Simulation summary

When initially bare amorphous HfO2, after adsorbing 2.5 HBr per nm² (1.20 nm² cell) is calculated with rev-vdW-DF2//r2SCAN+rVV10 (remark: a rebuilt layer, which a real surface needn't reach; one patch of a glass that a learned potential made), the change in the vacuum level from the unmodified surface, with potentials aligned deep in the slab is 0.03 eV.